According to r2SCAN+rVV10, hexagonal BaAgSb(0001) with a rhombohedral Y₂C(0001) overlayer has a minimum interfacial distance of 4.02 Å and an interfacial dipole of 2.43 eV. At the r2SCAN+rVV10 level, cubic RuTe₂(100) with a rutile-type RuO₂(110) overlayer (remark: this method failed a lab check: work of separation) shows an interfacial work of separation of 1.52 J/m².